DFT results

Calculations on InTlTeS₄ (space group I-4, No. 82) with r2SCAN yield a static dielectric constant κ of 22.7.
With PBEsol, we obtain for GaAl₂As₃ (space group R3, No. 146) (at the lattice parameters of Al₂GaP₃) a static dielectric constant κ of 11.5.